At the transition-state theory on rev-vdW-DF2//r²SCAN+rVV10 level, H2O adsorbed on a full inhibitor layer of N,N-dimethylaniline (bound by PhNMe2 → C8H10N* + ½ H2; 2.0 per nm²) on bare W(110) slab (1.48 nm² cell) (remark: r2SCAN+rVV10 missed its lab check on layers' densities and losses) shows a Arrhenius activation energy of molecular desorption (250 °C) of 0.13 eV, a log10 of the rate constant of molecular desorption in s⁻¹ (150 °C) of 12.2, a log10 of the rate constant of molecular desorption in s⁻¹ (250 °C) of 12.5, a log10 of the rate constant of molecular desorption in s⁻¹ (350 °C) of 12.7 and a log10 of the rate constant of molecular desorption in s⁻¹ (450 °C) of 12.8.
At the transition-state theory on optB88-vdW//r²SCAN+rVV10 level, tetrakis(ethylmethylamido)hafnium adsorbed on Cl-terminated monoclinic HfO2(-111) (2.3 terminal and 6.9 bridging Cl nm⁻²) (1.31 nm² cell) (remark: not checked against measurements; includes the strain of a crowded layer) shows a Arrhenius activation energy of molecular desorption (250 °C) of 0.94 eV, a log10 of the rate constant of molecular desorption in s⁻¹ (150 °C) of 7.9, a log10 of the rate constant of molecular desorption in s⁻¹ (250 °C) of 10.1, a log10 of the rate constant of molecular desorption in s⁻¹ (350 °C) of 11.5 and a log10 of the rate constant of molecular desorption in s⁻¹ (450 °C) of 12.6.
According to transition-state theory on r²SCAN+rVV10, H2O adsorbed on a full inhibitor layer of trimethoxy(phenyl)silane (bound by SiPh(OMe)3 + H* → SiC8H11O2* + CH4O; 2.1 per nm²) on amorphous SiO2 surface with an OH density of 4.1 nm⁻² (1.45 nm² cell) (remark: this method missed its lab check on layers' densities and losses; one patch of a glass that a learned potential made; the slab has a lower form) has a Arrhenius activation energy of molecular desorption (250 °C) of 0.65 eV, a log10 of the prefactor of molecular desorption in s⁻¹ (250 °C) of 16.5, a log10 of the rate constant of molecular desorption in s⁻¹ (150 °C) of 8.8, a log10 of the rate constant of molecular desorption in s⁻¹ (250 °C) of 10.3, a log10 of the rate constant of molecular desorption in s⁻¹ (350 °C) of 11.3 and a log10 of the rate constant of molecular desorption in s⁻¹ (450 °C) of 12.0.
At the transition-state theory on rev-vdW-DF2//r²SCAN+rVV10 level, MoO2Cl2 adsorbed on a full inhibitor layer of 2,2,6,6-tetramethyl-3,5-heptanedione (enol) (bound by Hthd → C11H19O2* + ½ H2; 1.7 per nm²) on TiN(100) (clean surface) (1.78 nm² cell) (remark: not checked against measurements; it binds more strongly between the inhibitors; its electronic state is in doubt; the adsorbed precursor is ionized, so this holds only at about one per cell; with estimated vibrations) shows a Arrhenius activation energy of molecular desorption (400 °C) of 0.88 eV, a log10 of the rate constant of molecular desorption in s⁻¹ (250 °C) of 7.9, a log10 of the rate constant of molecular desorption in s⁻¹ (400 °C) of 9.8 and a log10 of the rate constant of molecular desorption in s⁻¹ (550 °C) of 11.0.
According to transition-state theory on r²SCAN+rVV10, tetrakis(ethylmethylamido)hafnium adsorbed on Ru(0001), with a full layer of H in fcc hollows (1.01 nm² cell) (remark: not checked against measurements; another reaction may be faster; crowded by its periodic images) has a Arrhenius activation energy of molecular desorption (250 °C) of 1.16 eV, a log10 of the prefactor of molecular desorption in s⁻¹ (250 °C) of 19.3, a log10 of the rate constant of molecular desorption in s⁻¹ (150 °C) of 5.4, a log10 of the rate constant of molecular desorption in s⁻¹ (250 °C) of 8.1, a log10 of the rate constant of molecular desorption in s⁻¹ (350 °C) of 9.9 and a log10 of the rate constant of molecular desorption in s⁻¹ (450 °C) of 11.2.